Calculated properties

We ran GGA-PBE on LaHfSr$_{2}$O$_{6}$ (Fm$\bar{3}$m) (remark: doubtful: it includes the strain energy of another functional's geometry) and found that its formation energy is -2.86 eV per atom.
When GeBi2Sb2Se7 (P3m1) is calculated with LDA (remark: doubtful: it includes the strain energy of another functional's geometry), the formation energy is -0.32 eV per atom.
We ran PET-OMat-S (machine-learned potential) on In3Al (P-6m2) and found that its formation energy is 0.12 eV per atom.
When Mn$_{2}$CaB$_{2}$O$_{7}$ (R32) is calculated with PBE+U, the formation energy is -2.52 eV per atom.
We ran r²SCAN on BiTaO$_{4}$ (bismuth tantalate) (Cmmm) and found that its formation energy is -2.27 eV per atom.
When Pb$_{5}$C$_{4}$Ge (R3m) is calculated with SevenNet-l3i5 (machine-learned potential) (remark: doubtful: it includes the strain energy of another functional's geometry), the formation energy is 1.29 eV per atom.
We ran GGA-PBEsol on Na2SeO4 (Fddd) (remark: doubtful: it includes the strain energy of another functional's geometry) and found that its formation energy is -1.39 eV per atom. Experimentally, it has a formation enthalpy of -1080 kJ/mol (orthorhombic, 298 K).
We ran PBE+SOC on MoRuCN (P3m1) (remark: doubtful: it includes the strain energy of another functional's geometry) and found that its formation energy is 0.07 eV per atom.